First-principles data

With HISS, we obtain for TaAs2 in C2/m a theoretical band gap of 0.00 eV. With HSE, we obtain for the (010) surface of TiTaAl4 in Cmcm (6.1 Å film) a theoretical band gap of 0.00 eV. Calculations on the (100) surface of tetragonal TiIrAl$_{2}$ in I$\bar{4}$m2 (9.7 Å slab) with MS-B86bl yield a theoretical band gap of 0.00 eV. Calculations on a slab cut parallel to the (100) plane of TiFePt$_{2}$ (film thickness ca. 8 Å, Miller indices {110} in the underlying tetragonal lattice, Mn substitution at the outermost Fe positions) with GGA-PBEsol (remark: doubtful) yield a theoretical band gap of 0.00 eV.